First-principles data

[HSE06 on r2SCAN geometries] amorphous In-Ga-Zn oxide (In:Ga:Zn = 5:1:6), H atom (neighbours Ga at 1.82 Å (which has 3 O), In at 1.88 Å (4 O); nearest O at 2.58 and 2.60 Å) at an O vacancy holding one H (charge -1; as H on metal; the missing O was bonded to 2 In and 1 Ga; nearest metals Ga at 1.6 Å, In at 1.7 Å, In at 2.4 Å, Zn at 3.3 Å and Zn at 3.7 Å) (remark: such values missed their lab check, which had only other elements; a learned potential made the glass; it may ionize in a larger cell; metals trap two of the electrons, and in HSE06 such forms are almost never as stable as charge +1): quadrupole coupling C_Q of ²H = 0.055 MHz, field-gradient asymmetry η = 0.30
[r2SCAN+rVV10] pristine (101) facet of anatase TiO2, C atom (in C9H21O3Ti; bonded to 3 H and C; one of 6 alike) of the adsorbed product of the step Ti(OiPr)4 → Ti(OiPr)3* + OiPr*, θ = 0.86 nm⁻² (remark: the product may have lower forms): bond length C-H = 1.09 Å, bond length C-C = 1.51 Å, height above the adsorbate-free surface's top heavy atom = 3.1 Å
[PBEsol on HSE06 geometries] α-quartz SiO2 (P3221, No. 154), Ge dopant on a Si site neighboring a Zr dopant on a Si site, charge -1, spin 1/2, about C1 symmetry, nucleus: O with 1 Si at 1.59 Å and 1 Ge at 1.83 Å, 1.83 Å from the atom with the most spin (remark: a lower, rearranged state exists): isotropic ¹⁷O hyperfine coupling a = -132 MHz, axial ¹⁷O hyperfine coupling b (A∥ = a + 2b) = -20.0 MHz, quadrupole coupling eQVzz/h of ¹⁷O = -4.44 MHz, net spin on the atom (in its Voronoi cell) = 0.134 electrons
[DD-PBE0 on HSE06 geometries] 4H-SiC (P63mc, No. 186), Si antisite on the C site neighboring O at an interstitial site, 4H polytype, charge +1, spin 1/2, on the quasi-cubic site of C, about C1 symmetry, nucleus: Si with 4 C at 1.87 to 1.89 Å, 4.63 Å from the atom with the most spin (remark: this charge is never the stable one): net spin on the atom (in its Voronoi cell) = 0.044 electrons